Calculated properties

Q: What does B3LYP-D4/C-PCM with 12 explicit outer waters give for aqueous [TaO(OH)5]²⁻ (octahedral, singlet)?
A: The average Ta–O(oxo) bond length is 1.820 angstrom, the mean Ta–O(hydroxido) bond length is 2.071 angstrom, the average hydrogen-bond number ⟨NHB⟩ (donor: solute, acceptor: outer waters) is 4 and the average number of HBs accepted from the outer solvating waters is 9.7.